Calculated properties

| crystal | space group | case | functional | remark | result |
|---|---|---|---|---|---|
| the gas-phase abstraction WOCl4 + SiH3 → WOCl3 + SiH3Cl | - | - | collision theory for hard spheres 5 Å across | not checked against measurements; no saddle was found, and the real rate may be far lower | upper bound on log10(k_∞/cm³ molecule⁻¹ s⁻¹) at 100 °C -9.4; upper bound on log10(k_∞/cm³ molecule⁻¹ s⁻¹) at 200 °C -9.3; upper bound on log10(k_∞/cm³ molecule⁻¹ s⁻¹) at 300 °C -9.3; upper bound on log10(k_∞/cm³ molecule⁻¹ s⁻¹) at 400 °C -9.3 |
| α-Si3N4 | P31c | Sr on Si's site, on the 6c site with 4 N neighbours at a mean 1.74 Å | DFT-r2SCAN | this charge state isn't settled | distance between Sr and its nearest neighbor N in the +3 charge state 2.48 Å; off-center displacement of Sr (charge state +3) 2.10 Å; distance between Sr and its nearest neighbor N in the 0 charge state 2.40 Å; off-center displacement of Sr (charge state 0) 2.21 Å; distance between Sr and its nearest neighbor N in the -1 charge state 2.42 Å; off-center displacement of Sr (charge state -1) 2.23 Å |
| rutile TiO2 | - | (001) film strained 25% of the way to the lattice of SnO2, space group P42/mnm, the ideal rutile cell's axes a ≤ b, single domain at 0 K and fixed strain | DFT (LDA) | the same calculation in r2SCAN+rVV10 missed its lab check; undoped rutile TiO2 comes out much too soft | through-thickness large-signal dielectric constant κ for a ±1 MV/cm field swing 325; induced polarization along the film normal at E = 1 MV/cm 28.70 μC cm⁻²; out-of-plane energy storage density at 1 MV/cm 11.74 J/cm³ |
| zinc-blende InAs | F-43m | - | HSE06 (partly with r2SCAN force constants) | - | frequency of the highest phonon mode 7.27 THz; orientation-averaged slow shear wave velocity 2.24 km s⁻¹; direction-averaged v_FT 2.58 km s⁻¹; angle-averaged longitudinal acoustic (LA) velocity 4.29 km s⁻¹ |